First-principles data

When the decomposition of SiBr₂I* into SiBrI* and Br* over Si/Ti-terminated TiSi₂(131) in the C54 phase (lattice constants ordered a < b < c) is calculated with harmonic transition-state theory on rev-vdW-DF2 (remark: this method missed its lab check on barriers), the log10 of the rate constant of the forward reaction in s⁻¹ at 200 °C is 11.1, the log10 of the rate constant of the forward reaction in s⁻¹ at 300 °C is 11.3 and the log10 of the rate constant of the forward reaction in s⁻¹ at 400 °C is 11.5.

When the reaction H2 → H* + H* (dissociative adsorption) on clean RuO₂(110) (1.18 nm² supercell) is calculated with r2SCAN+rVV10 (remark: this method missed its lab check on barriers; r2SCAN+rVV10's magnetism here may be an artefact), the activation energy from the adsorbed state is 0.38 eV, the relative energy of the transition state (zero = separated reactants) is -0.12 eV and the reverse activation energy is 0.98 eV.

When the etch step *Zr + *OH + HBr(g) → *Zr-Br + H2O(g) (HBr turning OH into H2O; once the site has reacted with 1 HBr) on pristine monoclinic ZrO₂(001) (cell area 1.07 nm²) is calculated with HSE06-D3(BJ)//r2SCAN+rVV10 (remark: the path doesn't form the gaseous product; the surface is metastable, as it has a lower form), the calculated thin-slab band gap including surface states at the transition state is 4.16 eV.

When the Pt(111)/w-Al₀.₆₇Sc₀.₃₃N(0001)/Pt(111) capacitor in short circuit (8 cation planes thick, ordered alloy with zigzag chains of the rarer cation, fcc Pt strained to fit the film, abrupt single-domain model, with 1 N removed and 1 O added for each outermost cation at its top interface, polarized away from the top interface, planes counted from the interface that the polarization points away from) is calculated with r2SCAN+rVV10 (remark: not checked against measurements), the average cation charge from Bader analysis in cation layer 7 is 2.23 e and the average cation charge from Bader analysis in cation layer 8 is 2.18 e.

When a single Ni interstitial in amorphous SiOₓ, x = 1.75 (Fermi level at the middle of the band gap) is calculated with r2SCAN (remark: not checked against measurements; the glass is a bond-switching model), the energetically favored charge state is 0.00 e.

When a Ge vacancy near the interface of SiO2 on Si0.75Ge0.25(110) strained to Si (2.8 Å into the Si0.75Ge0.25 from interface 1, at a site bonded to 4 Si) is calculated with HSE06 (remark: one site in one model; includes a wider rearrangement of the stack; not converged with the cell's size; this method missed its lab check), the thermodynamic charge-state transition energy (0/-1) from the valence band top of Si₀.₇₅Ge₀.₂₅ is 0.64 eV, the trap level (0/-1) below EC of Si₀.₇₅Ge₀.₂₅ is 0.25 eV, the ε(0/-1) − E_VBM, a-SiO₂ is 4.46 eV and the Ec − E(0/-1), amorphous SiO₂ is 3.01 eV.

When Hg on Si's site in beta-Si3N4 (P63/m) (charge 0, spin 1, about Cs symmetry, nucleus: N with 2 Si at 1.65 to 1.67 Å and 1 Hg at 2.04 Å, 3.45 Å from the atom with the most spin, mean of 2 alike) is calculated with HSE06, the a_iso(¹⁴N) is 2.08 MHz, the ¹⁴N anisotropic hyperfine constant b (A∥ = a + 2b) is 2.20 MHz, the ¹⁴N nuclear quadrupole coupling constant is -2.20 MHz, the nuclear quadrupole coupling asymmetry η is 0.72, the N↑ − N↓ in the atom's Voronoi cell is 0.082 electrons and the integrated s spin density inside the atomic PAW sphere is 0.003 electrons.

When a free-standing (100) film of 6 cation layers cut from antipolar orthorhombic (Pbca) Hf0.5Zr0.5O2 (indexed on a 10.0 × 5.2 × 5.1 Å cell, Hf and Zr in alternate planes, with 3 H2O taken up on each face per 27 Å² cell) is calculated with LDA on r2SCAN+rVV10 geometries (remark: the same calculation in r2SCAN+rVV10 missed its lab check; the bare film is only metastable), the energy of adsorption on the initially bare film, per H₂O (negative when energetically favoured) is -1.695 eV.

When regular Al–O bond, near-interface, SiO₂ on Al₀.₂₅Ga₀.₇₅N polar faces (0.1 Å into the amorphous SiO2 from interface 1, the metal face, (0001), of Al0.25Ga0.75N against SiO2, total charge 0, reaction: Al-O + H2 → Al-H + H-O) is calculated with HSE06 (remark: one path at one site in one model; not checked against measurements), the ΔETS vs. neutral site + H₂(g) is 0.73 eV and the final-state energy relative to the isolated neutral site and gas-phase H₂ is 0.62 eV.

When an In atom (bonded to 5 O at 2.07 to 2.34 Å) in amorphous In-Zn oxide (In:Zn = 2:1) (defect-free, quenched sample 6) is calculated with r2SCAN with semicore states (remark: such values missed their lab check, which had only other elements; a learned potential made the glass), the C_Q(¹¹⁵In) is 167 MHz.

When a Ge atom (bonded to 1 P at 2.40 Å and 3 Ge at 2.44 to 2.47 Å; bonded to the added P; 1.9 Å into the Ge from the interface) at a Ge dangling bond (backed by two Ge and one O) with P in place of the Ge (charge 0; 0.3 Å into the Ge from the interface) in a stack of Ge(001)–HfO₂ interface is calculated with HSE06 (remark: one small model of the interface; includes a wider rearrangement of the stack), the IAO partial charge on Ge in the ground state is -0.06 e.

We ran r2SCAN on a Zn atom (bonded to 4 O; 3.76 Å from the defect) at an O vacancy (charge +2; the missing O was bonded to 1 In and 3 Zn; nearest metals Zn at 1.9 Å, Zn at 2.3 Å, In at 2.3 Å, Zn at 2.6 Å and Zn at 2.9 Å) in amorphous In-Zn-O with In:Zn = 1:2 (remark: such values missed their lab check; a learned potential made the glass) and found that its C_Q (e²qQ/h) of ⁶⁷Zn is 10.3 MHz and its asymmetry parameter of the nuclear quadrupole interaction is 0.46.